Simulation summary

monoclinic MgPt<sub>2</sub>Si<sub>2</sub> in No. 12, (100) face, thickness t = 9.9 Å by PBEsol => density of electronic states g(E) within roughly 0.2 eV on either side of the Fermi level 0.271 states/eV per atom
tetragonal MgRu<sub>2</sub>Sn<sub>2</sub> in No. 127, (100) face, thickness t = 3.7 Å by HSE06 (remark: doubtful) => density of electronic states g(E) within roughly 0.2 eV on either side of the Fermi level 0.426 states/eV per atom
hexagonal GdPdTl in No. 189, (10-10) face, thickness t = 6.7 Å by PBEsol => density of electronic states g(E) within roughly 0.2 eV on either side of the Fermi level 1.487 states/eV per atom, spin polarization near the Fermi level -33.75 %, highest spin magnetic moment among all atomic sites 6.979 μ_B
trigonal HfZrO in No. 156, (11-20) face, thickness t = 4.8 Å by HSE06 => density of electronic states g(E) within roughly 0.2 eV on either side of the Fermi level 0.489 states/eV per atom
ScPdAg in I4mm, (110) surface, 9.7 Å film by HSE06 (remark: doubtful) => density of electronic states g(E) within roughly 0.2 eV on either side of the Fermi level 0.368 states/eV per atom
Heusler ScPd<sub>2</sub>In, (110) face, thickness t = 4.6 Å by PBEsol => density of electronic states g(E) within roughly 0.2 eV on either side of the Fermi level 0.577 states/eV per atom
tetragonal Zr<sub>3</sub>Ti<sub>2</sub>Ag in No. 123, (110) face, thickness t = 6.5 Å by HSE06 (remark: doubtful) => density of electronic states g(E) within roughly 0.2 eV on either side of the Fermi level 0.969 states/eV per atom
orthorhombic Mo<sub>2</sub>RhNi in No. 47, (110) face, thickness t = 8.8 Å by HSE06 => density of electronic states g(E) within roughly 0.2 eV on either side of the Fermi level 0.653 states/eV per atom